CsRbSr2P2 (P4mm), on the lattice of CsRbSr2As2 by hybrid DFT (HSE06) => calculated direct band gap 1.715 eV
lutetium cobalt carbide (LuCoC₂) (Amm2, No. 38) by DFT (r2SCAN) => DOS near EF (about ±0.2 eV) 0.363 states/eV per atom